DFT results

[HSE06 at r2SCAN's lattice] wurtzite aluminum nitride [P63mc], Si–Mg complex (Si_Al–Mg_Al), q = 0, point group C1: interatomic distance d_Si–N from the defect Si, averaged over 4 adjacent N atoms = 1.771 angstrom